hexagonal ScNiSn (No. 189), neutral nickel vacancy defect (next to 3 Sc and 6 Sn), 27-atom cell by r2SCAN -> electronic density of states near the Fermi level (within about 0.4 eV) 0.426 states/eV per atom
tetragonal LiZr3 (No. 139) by LDA -> electronic density of states near the Fermi level (within about 0.4 eV) 1.074 states/eV per atom